Rb2CaH4, (001) film, about 15 Å thick, with Cl for the outermost H by rev-vdW-DF2 -> ionization potential (IP) 5.4 eV
ordered CdSe$_{0.25}$Te$_{0.75}$ (010) surface [Cm], 6.9 Å slab by HSE06@PBE -> ionization potential (IP) 6.0 eV
diindium trioxide (110) surface [C2/m], 6.4 Å slab by LAK -> ionization potential (IP) 7.0 eV; vs measured: In2O3 (Ia-3): ionisation energy = 8.15 eV
H-lanthanum orthoborate (010) surface, 7.7 Å slab by HSE06@PBE -> ionization potential (IP) 7.4 eV
rock-salt KCl [Fm-3m], (001) surface, 9.4 Å film by DFT-PBEsol -> ionization potential (IP) 6.2 eV; vs measured: KCl (Fm-3m): ionisation energy = 8.72 eV (photoelectric threshold)
beta-gallium sesquioxide (100) surface, 12.1 Å slab by DFT-PBE -> ionization potential (IP) 7.0 eV
GaAlN2 [P3m1], (11-20) surface, 9.4 Å film by DFT-PBEsol -> ionization potential (IP) 5.9 eV
ferruccite (sodium borofluoride), (001) face, 6.9 Å slab by HSE06@PBE -> ionization potential (IP) 11.1 eV
ZrPtGe (110) surface [F$\bar{4}$3m], 8.7 Å slab by hybrid DFT (HSE06) -> ionization potential (IP) 4.1 eV
yttrium orthoniobate (001) surface [P2$_{1}$], 10.6 Å slab by DFT-PBEsol -> ionization potential (IP) 3.6 eV
tetragonal barium lead oxide (100) surface, 12.0 Å slab by PBE+D3 -> ionization potential (IP) 6.0 eV
Cd$_{3}$MgZn$_{2}$O$_{6}$ (10$\bar{1}$0) surface [P31m], 5.1 Å slab by HSE06@PBE -> ionization potential (IP) 7.1 eV